Computed values

Compound; Space group; Theory; Result
rhombohedral Co3PtPd; R3m; SevenNet-0 (machine-learned potential); lowest Γ-point phonon frequency excluding acoustic modes (imaginary reported as negative) 47.81 1/cm
Nb4W3Mo2; P-3m1; SevenNet-l3i5 (machine-learned potential); lowest Γ-point phonon frequency excluding acoustic modes (imaginary reported as negative) 76.92 1/cm
rhombohedral Sr2NiGe; R3m; DFT-PBEsol; lowest Γ-point phonon frequency excluding acoustic modes (imaginary reported as negative) 76.55 1/cm
In2Se5; I4/m; DFT-PBEsol; "lowest Γ-point phonon frequency excluding acoustic modes (imaginary reported as negative) 47.34 1/cm; average ε_∞ 11.41; long-wavelength refractive index n_∞ averaged over polarisation directions 3.377"
tetragonal TaPd8; I4/mmm; DFT-PBEsol; lowest Γ-point phonon frequency excluding acoustic modes (imaginary reported as negative) 113.6 1/cm
tetragonal ZrCoBC; P4/nmm; SevenNet-0 (machine-learned potential); lowest Γ-point phonon frequency excluding acoustic modes (imaginary reported as negative) 94.94 1/cm
monoclinic MgPb4Se5; C2/m; DFT-PBEsol; lowest Γ-point phonon frequency excluding acoustic modes (imaginary reported as negative) 41.34 1/cm
monoclinic BaSr4O5; C2/m; DFT-PBEsol; lowest Γ-point phonon frequency excluding acoustic modes (imaginary reported as negative) 77.17 1/cm
cubic K2YO6I; Fm-3m; MACE-MPA-0 (machine-learned potential); lowest Γ-point phonon frequency excluding acoustic modes (imaginary reported as negative) 91.98 1/cm
monoclinic YCuSTe; P21/c; DFT-PBEsol; lowest Γ-point phonon frequency excluding acoustic modes (imaginary reported as negative) 57.06 1/cm
Hf4ZrCu; P4/mmm; MACE-MPA-0 (machine-learned potential); lowest Γ-point phonon frequency excluding acoustic modes (imaginary reported as negative) 50.76 1/cm
tetragonal La4Sc; I4/mmm; DFT-PBEsol; lowest Γ-point phonon frequency excluding acoustic modes (imaginary reported as negative) 47.78 1/cm